First-principles data

When H diffusion along the Σ9 (221)[1-10] STGB in fcc Rh is calculated with RPBE (remark: the same calculation in r2SCAN missed its lab check), the substitutional hydrogen energy relative to the most stable hydrogen state there is 1.22 eV and the relative energy of interstitial H, referenced to the most stable H state there is 0.00 eV.